With ωB97X-D3(BJ), we obtain for gaseous Hf(N(SiH3)2)(CH3O)(MeCp)2 a total dipole moment of 3.09 D.
With a collision-limit estimate on r²SCAN-D4//PBE0-D3(BJ), we obtain for the gas-phase reaction ZrCl2 → ZrCl + Cl (remark: not checked against measurements; a ground state's spin is unsure; spin-orbit coupling is treated only roughly) an upper bound on log10(k∞/s⁻¹) at 200 °C of -41.0, an upper bound on log10(k∞/s⁻¹) at 300 °C of -31.1 and an upper bound on log10(k∞/s⁻¹) at 400 °C of -24.1.
Calculations on the reaction O-H* + AlMe2(OiPr) → O-AlMe(OiPr)* + CH4 (AlMe2(OiPr) = isopropoxodimethylaluminium) at a full inhibitor layer of (dimethylamino)trimethylsilane (bound by SiMe3(NMe2) + H* → SiC3H9* + C2H7N; 2.8 per nm²), less one molecule per cell, on amorphous SiO2 with 4.1 OH per 100 Å² of surface (lateral cell area: 1.45 nm²) with HSE06-D3(BJ)//r²SCAN+rVV10 (remark: not checked against measurements; one patch of a glass that a learned potential made; the slab has a lower form) yield an adsorbed-product state energy with respect to the isolated reactants of -2.10 eV.
With scalar-relativistic ωB97M-V, we obtain for a neutral Ag atom interacting with a neutral In atom in vacuum (lowest-energy state found, zero impact parameter, as a function of c.m. collision energy) (remark: not checked against measurements) a distance of closest approach at 1000 eV of 0.713 angstrom and a distance of closest approach at 3000 eV of 0.515 angstrom.
Calculations on tricarbonyl(trimethylenemethane)ruthenium adsorbed on a full inhibitor layer of benzotriazole (bound by benzotriazole + NH2* → C6H4N3* + NH3; 3.4 per nm²), less one molecule per cell, on amorphous Si3N4 with 4.3 NH2 and 4.3 NH per nm² (1.16 nm² cell, gas at 10 Pa) with transition-state theory on optB88-vdW//r²SCAN+rVV10 (remark: not checked against measurements; one patch of a glass that a learned potential made; the slab has a lower form; with estimated vibrations) yield a log10 of the equilibrium site occupancy (fraction of sites) by the intact molecule at 250 °C, neglecting reactions of -5.5.
Calculations on the aqueous cleavage of the Si-Cl bond of SiH3-Cl by water (3 further explicit waters, in pure water, associative path) with r²SCAN-D4/SMD//B3LYP-D4 (remark: this method missed its lab check; the change with temperature is unreliable) yield a log10 of the per-bond transition state theory rate in s⁻¹ at 80 °C in pure H2O of 9.0 and a log10 of the per-bond transition state theory rate in s⁻¹ at 160 °C in pure H2O of 8.7.
Calculations on the reaction Mo(C6H6)2 → Mo(C6H6)* + C6H6 on amorphous HfO2 with 6.7 OH per 100 Å² of surface (1.19 nm² slab cell, gas phase at 10 Pa) with transition-state theory on r²SCAN+rVV10 (remark: this method missed its lab check on sticking probabilities; a lower path may exist; a structure isn't fully relaxed; one patch of a glass that a learned potential made; the saddle covers only part of the step; the saddle may be that of another motion) yield a log10 of the net rate per site in s⁻¹ at 150 °C, ignoring competing reactions of -7.1, a log10 of the net rate per site in s⁻¹ at 250 °C, ignoring competing reactions of -5.3, a log10 of the net rate per site in s⁻¹ at 350 °C, ignoring competing reactions of -4.4 and a log10 of the net rate per site in s⁻¹ at 450 °C, ignoring competing reactions of -3.8.
With r²SCAN+rVV10, we obtain for an m-Hf0.5Zr0.5O2 (011) slab in vacuum (P21/c, 8 cation layers) (2 H2O adsorbed on each side of the slab per 38 Å² cell, alternating Hf and Zr cation planes) (remark: not checked against measurements; sensitive to the arrangement of H) a cation sublattice layer spacing L7–L8 (L1 at the face with the higher vacuum level E_vac) of 1.553 angstrom.
Calculations on the first intermediate in the aqueous cleavage of the Si-N bond of SiF3-N(SiH3)2 (a cluster model of silicon nitride) by water (helped by F⁻) (3 further explicit waters, etchant at 1 mol/L, associative path; at this point: adduct) with B3LYP-D4/C-PCM yield an internuclear distance of the scissile Si–N bond to the leaving group of 1.733 angstrom.
With r²SCAN+SOC + Boltzmann transport, we obtain for AlAgLi2 (F-43m) (remark: the same calculation in r2SCAN missed its lab check) a phonon-limited electrical resistivity at 295 K of 6.67 μΩ cm, a phonon-limited electrical resistivity at 373 K of 8.73 μΩ cm and a phonon-limited electrical resistivity at 673 K of 16.4 μΩ cm.
With transition-state theory on rev-vdW-DF2//r²SCAN+rVV10, we obtain for tetrakis(dimethylamido)zirconium adsorbed on bare tungsten(110) (1.13 nm² slab cell, gas phase at 10 Pa) (remark: this method missed its lab check on desorption) a log10 of the equilibrium site occupancy (fraction of sites) by the intact molecule at 250 °C, neglecting reactions of 0.0.
Calculations on the reaction Ti(N(CH3)2)2Cl2(g) + 5/4 Al(CH3)3(g) → TiAl(s) + 1/4 Al(CH3)Cl2(g) + 2 CH3NCH2(g) + 3/2 CH3Cl(g) + 2 CH4(g) with rev-vdW-DF2 (remark: this method missed its lab check, putting depositions too far uphill) yield an electronic contribution to the reaction energy of 3.72 eV, a ΔG_rxn (200 °C, each gas at 1 bar) of 1.66 eV, a ΔG_rxn (300 °C, each gas at 1 bar) of 1.26 eV and a ΔG_rxn (400 °C, each gas at 1 bar) of 0.87 eV.